rev-vdW-DF2 run on the reaction Ru(CH2C(CH)CH2)(C6H6)* → Ru(C6H6)* + CH2C(CH)CH2* on Ru(0001) (remark: this method missed its lab check) finished: intrinsic activation energy of the surface step, from the adsorbed reactant = 0.33 eV
DFT (LDA) run on wurtzite Al0.75Sc0.25N with La on 16.7% of the cation sites, (0001) film at +3% biaxial strain, one quasi-random Al28Sc12La8N48 cell (remark: not checked against measurements) finished: a-axis lattice parameter = 3.440 angstrom, lattice constant c = 4.926 angstrom
B2GP-PLYP-D3(BJ)//ωB97X-D3(BJ) run on gas-phase ion-pair formation e⁻ + ZnH(NMe2) → ZnH⁺ + NMe2⁻ + e⁻ (remark: not checked against measurements) finished: thermochemical threshold at 0 K = 10.41 eV
DFT-r2SCAN run on wurtzite-structure Ga0.75Sc0.25N with 2.08% of its cation sites occupied by Gd, fully relaxed, one Ga35Sc12GdN48 SQS, lowest unconstrained polarization switching pathway found for 48 f.u. (remark: not checked against measurements) finished: switching barrier Eb = 89.4 meV per formula unit
r2SCAN-D4//ωB97X-D3(BJ) run on gas-phase ion-pair formation e⁻ + AlMe(iBu) → Al(iBu)⁺ + CH3⁻ + e⁻ (remark: not checked against measurements) finished: thermochemical threshold at 0 K = 9.16 eV
PBE0-D3(BJ)//ωB97X-D3(BJ) run on gas-phase dissociation iPrOH → iPr + OH, parent molecule: isopropanol (remark: not checked against measurements) finished: bond dissociation energy at 0 K = 3.85 eV
ωB97X-D3(BJ) run on gas-phase abstraction Ir(EtCp)(chd) + OH → Ir(cyclo[CH2CHCHCHCHCH])(EtCp) + H2O, chd: 1,3-cyclohexadiene finished: ΔS‡ (298 K, 1 bar, doublet path, vs. separated reactants) = -141.3 J/(mol K), zero-point vibrational energy contribution to the enthalpy of activation from separated reactants along the doublet path = -3.6 kJ/mol
RPBE on rescaled r2SCAN geometries run on cubic Rh in Fm-3m, isolated [100] wire in vacuum, 0.83 nm in diameter,, 15 atoms per unit cell, T = 300 K, transport along the wire axis (remark: not checked against measurements; functionals differ widely on its moments) finished: ballistic conductance G with a rigid -0.2 eV shift of the Fermi level = 7.31 G₀, ballistic conductance G with a rigid -0.1 eV shift of the Fermi level = 8.21 G₀, ballistic conductance G with a rigid +0.1 eV shift of the Fermi level = 6.16 G₀, ballistic conductance G with a rigid +0.2 eV shift of the Fermi level = 6.69 G₀
LC-ωPBE-D3(BJ)/SMD//B3LYP-D4 run on the aqueous reaction HF + SiF(NHSiH3)3 → SiF2(NHSiH3)2 + SiH3(NH2), undissociated molecules at 1 mol/L in pure water, no explicit solvent (remark: checked against only a few measurements; the continuum hydrates HF too weakly) finished: G(products) − G(reactants) at 25 °C = -59.2 kJ/mol
ωB97M(2)//PBE0-D3(BJ) run on gas-phase reaction cyclo[C(CH2CH3)CH2CH2CH2CH2CH] → cyclo[C(CHCH2)CH2CH2CH2CH2CH] + H2 (remark: not checked against measurements) finished: heat of reaction, ΔH, at 298 K = 117.4 kJ/mol
rev-vdW-DF2 run on N2H4 on Cp-precovered Mo(110) (2.3 Cp/nm²), surface cell area 1.75 nm² finished: q_ads (Bader) = -0.02 e, adsorbate-induced work function change = -0.29 eV, highest unscaled harmonic adsorbate frequency ω_max = 3296 cm-1
harmonic transition-state theory on optB88-vdW//rev-vdW-DF2 run on reaction Al(EtCp)(CH3)2* → Al(CH3)2* + (EtCp)* on Al/Co-terminated CoAl(110) (remark: the same calculation in rev-vdW-DF2 missed its lab check on barriers; only an estimate, as no saddle converged) finished: log₁₀ of the forward rate constant kf (s⁻¹) at 200 °C = 11.5, log₁₀ of the forward rate constant kf (s⁻¹) at 300 °C = 11.9, log₁₀ of the forward rate constant kf (s⁻¹) at 400 °C = 12.3, log10(k_rev/s⁻¹) at 300 °C, per site at unit coverages = 7.6, log10 of the reaction probability per gas-surface collision at 300 °C = 0.0
RPBE//rev-vdW-DF2 run on layer of Co adatoms on the Co(0001) surface, surface cell area 0.85 nm² (remark: not checked against measurements; lies above a mixture of thinner and denser layers in rev-vdW-DF2) finished: average formation energy per adsorbate at a coverage of 4.7 nm⁻², relative to bulk Co = 0.67 eV, average formation energy per adsorbate at a coverage of 7.1 nm⁻², relative to bulk Co = 0.55 eV, average formation energy per adsorbate at a coverage of 9.4 nm⁻², relative to bulk Co = 0.43 eV, average formation energy per adsorbate at a coverage of 11.8 nm⁻², relative to bulk Co = 0.37 eV, average formation energy per adsorbate at a coverage of 14.1 nm⁻², relative to bulk Co = 0.26 eV, average formation energy per adsorbate at a coverage of 16.5 nm⁻², relative to bulk Co = 0.17 eV
r2SCAN+rVV10 run on one Li atom on free-standing monolayer 1H-WSe2 with a vacancy of one W and all its six Se neighbours, where it lands (remark: this method missed its lab check) finished: out-of-plane distance from the centre plane of the sheet = 1.11 angstrom
DFT-r2SCAN run on polar orthorhombic (Pca21) Hf0.75Zr0.25O2 with Sr on 3.12% of the cation sites and compensating vacancies on 1.56% of the O sites, stress-free, one quasi-random Hf23Zr8SrO63 cell, single domain, axis 1 the long one and 3 along the polarization as counted from fluorite (remark: not checked against measurements) finished: piezoelectric modulus d33 = -1.7 pm/V, piezoelectric modulus d31 = -3.2 pm/V, piezoelectric modulus d32 = -2.6 pm/V, piezoelectric modulus d15 = -3.6 pm/V, piezoelectric modulus d24 = 6.3 pm/V, effective d33,f of a film clamped by its substrate, along c = -3.44 pm/V
LAK on r2SCAN geometries run on amorphous InGaZnO4 of low density (5.24 g/cm³), O atom (bonded to 1 Ga and 2 Zn; 2.67 Å from the defect) at an O vacancy (charge 0; the missing O was bonded to 1 In and 3 Zn; nearest metals Zn at 1.8 Å, In at 1.9 Å, Zn at 2.3 Å and Zn at 2.7 Å) (remark: such values missed their lab check; a learned potential made the glass) finished: C_Q (e²qQ/h) of ¹⁷O = 4.89 MHz
r2SCAN on r2SCAN+rVV10 geometries run on amorphous SiO2 of ordinary density, built by bond switching, one NH3 molecule, at one cell's bottleneck, in a ring of 7 Si and 7 O atoms, centred 1.94 Å from the nearest atom of the undisturbed glass, closest contact H to O 1.79 Å (remark: not checked against measurements; the glass is a bond-switching model) finished: permeation barrier (highest point on the lowest-barrier path through the glass, relative to the free gas) = 0.53 eV, diffusion activation energy ED (maximum along the most favourable pathway through the glass, measured from the most stable site) = 1.10 eV
RPBE//r2SCAN+rVV10 run on (010) surface of fluorinated β-Ga2O3, 11.6 F atoms/nm², reaction Ga(CH3COO)3* → Ga vacancy + Ga(CH3COO)3(g) at a top Ga atom (originally bonded to 3 F and 2 O), 1.37 nm² surface cell (remark: not checked against measurements; a state may be metastable; the surface is metastable, as it has a lower form) finished: etch product desorption energy = 1.55 eV
scalar-relativistic ωB97M-V run on V–As pair (neutral atoms, isolated), collision: head-on, energy: CM frame, electronic state: lowest found (remark: not checked against measurements) finished: classical turning point at 1 eV = 1.764 angstrom, classical turning point at 3 eV = 1.675 angstrom, classical turning point at 10 eV = 1.502 angstrom, classical turning point at 30 eV = 1.275 angstrom, classical turning point at 100 eV = 1.014 angstrom, classical turning point at 300 eV = 0.772 angstrom
HISS run on nitrogen incorporated in place of oxygen in an amorphous oxide of In, Ga and Zn in the atomic ratio 2:2:1, site-averaged value (remark: a learned potential made the glass; not checked against measurements, and a related check on crystals missed; a single hole may be bound too weakly) finished: (0/+) CTL below the CBM = 1.54 eV, (-/0) CTL below the CBM = 1.01 eV, (0/+) CTL above the VBM = 1.90 eV, (-/0) CTL above the VBM = 2.42 eV
DD-r2SCAN + one-dimensional multiphonon theory with HSE06 coupling run on wurtzite ZnO, V_O-V_O, net magnetization 1 μB (q = +3), 0 μB (q = +2) (remark: one charge is never the lowest (negative U); the pair isn't bound at some charges; the repulsion is overstated; depends on where the coupling is taken; such values missed their lab check badly, and real capture can be far faster) finished: direct multiphonon-emission cross section for valence-band hole capture at 300 K, q = +2 = 1.4e-21 cm²
r2SCAN-D4//ωB97X-D3(BJ) run on gas-phase dissociative ionization e⁻ + Zr(MeCp)2Me(OMe) → Zr(MeCp)2Me⁺ + OCH3 + 2 e⁻ (remark: not checked against measurements) finished: thermochemical threshold at 0 K = 9.78 eV
PBE0-D3(BJ)//ωB97X-D3(BJ) run on intermediate in the gas-phase ligand metathesis BCl3 + AlI3 → BCl2I + AlClI2, S = 0, new bonds formed and old bonds not yet broken (remark: not checked against measurements) finished: enthalpy at 298 K with respect to the infinitely separated reactants = -21.8 kJ/mol
optB88-vdW//rev-vdW-DF2 run on ligand dissociation Al(CH3CH(CH2)CH3)2Cl(ad) → Al(CH3CH(CH2)CH3)Cl(ad) + CH3CH(CH2)CH3(ad) on RuAl(100) (Al-terminated) (remark: this method puts whole depositions too far uphill) finished: reaction energy with each species adsorbed separately = 0.27 eV